{"formula": "BiFr4AsSb4", "sg": "Fmm2", "xc": "TPSSh", "calculated smallest valence-to-conduction band gap at the same k-point [eV]": 0.849}
{"formula": "ordered Zr2PSe1.5S0.5", "sg": "Pm", "xc": "HSE06+D3(BJ)", "remark": "doubtful", "electronic DOS in a window of about ±0.2 eV centered on the Fermi energy [states/eV per atom]": 0.266}
{"formula": "low quartz (silicon dioxide)", "case": "uniaxial [0001] strain of +1.5%, laterally clamped", "xc": "GAM", "calculated energy gap [eV]": 5.70, "expt.": "unstrained SiO2 (quartz, P3121): band gap 9.0 eV (approximate)"}
{"formula": "ordered In0.5Ga0.5S0.5Se0.5", "sg": "R3m", "case": "(0001) plane strained biaxially by -1%", "xc": "r2SCAN+D3(BJ)", "calculated smallest valence-to-conduction band gap at the same k-point [eV]": 1.282}